At the hybrid DFT (HSE06) level, Ca$_2$Bi$_2$O$_5$ (P2$_1$/c) shows a theoretical E$_g$ of 2.9 eV.